When HgBaGe2Se6 (P1) is calculated with r2SCAN+rVV10, the E_form is -0.76 eV/atom.

When CuAlSnS4 (I-4) is calculated with r2SCAN meta-GGA, the mass per unit volume is 3.68 g/cm³, the formation energy with respect to competing phases is 35 meV per atom and the atomisation energy per atom is 3.96 eV/atom. Measurements on CuAlSnS4 (α, cubic) find a density of 4.08 g/cm³ (direct density measurement).

We ran PBE+U on 2H-barium manganite (P63/mmc) and found that its E_form is -2.40 eV/atom.

We ran the calculation of magnetocrystalline anisotropy (cubic symmetry alone, to second order) on B2 CoHf and found that its magnetic anisotropy energy density K calculated self-consistently with r²SCAN is 0.00 MJ/m³, its self-consistent r2SCAN magnetic anisotropy energy per magnetic atom is 0.000 meV, its μ0H_a (r2SCAN, self-consistent) is 0.0 T, its self-consistent r2SCAN energy-product limit is 0 kJ/m³ and its self-consistent magnetic hardness factor κ at the r2SCAN level is 0.00.

When Sr9Mn2Bi6O2 (P4mm) is calculated with r2SCAN meta-GGA, the largest site-resolved magnetic moment is 4.38 Bohr magnetons, the saturation magnetization is 0.00 T, the abs(P(EF)) is 0.0 % and the ferromagnetic stabilization energy relative to the lowest competing magnetic order is -161 meV per magnetic atom.

We ran DFT (PBE) on IrScSi (Pnma) and found that its average volume per atom is 16.1 Å³ per atom.

When beta-LFP is calculated with HSE06 hybrid DFT, the Eg (HSE06) is 4.17 eV.

We ran r2SCAN+U on Pt2CoNiO6 (R3) and found that its elastic shear modulus is 71 GPa and its E is 189 GPa.

We ran DFT (PBE) on RhCoAs (Pnma) and found that its mass per unit volume is 9.96 g/cm³, its formation energy with respect to competing phases is 30 meV per atom, its atomisation energy per atom is 4.86 eV/atom and its total density of states (TDOS) at EF is 0.88 per eV per atom.

When EuNb2B6 (P6/mmm) is calculated with r2SCAN meta-GGA, the largest site-resolved magnetic moment is 6.54 Bohr magnetons, the saturation magnetization is 0.00 T, the abs(P(EF)) is 0.0 % and the ferromagnetic stabilization energy relative to the lowest competing magnetic order is -19 meV per magnetic atom.

When calcium iodate (C2/c) is calculated with r2SCAN meta-GGA, the magnetic moment is 0.00 μB per atom.

When Mn2ZnF6 (C2/m) is calculated with DFT (PBE), the largest site-resolved magnetic moment is 4.19 Bohr magnetons, the saturation magnetization is 0.50 T and the ferromagnetic stabilization energy relative to the lowest competing magnetic order is -27 meV per magnetic atom.

When BeSbF5 (P4/n) is calculated with r2SCAN+rVV10, the E_form is -2.90 eV/atom.

We ran r2SCAN meta-GGA on Au4Pt13Sr2 (R-3m) and found that its mass per unit volume is 16.60 g/cm³, its atomisation energy per atom is 5.12 eV/atom and its total density of states (TDOS) at EF is 0.793 per eV per atom.

We ran HSE06 hybrid DFT on lanthanum oxytelluride (I4/mmm) and found that its calculated band gap is 2.82 eV.

When La2MnAlO6 (I4/mmm) is calculated with r2SCAN meta-GGA, the magnetic moment is 0.00 μB per atom.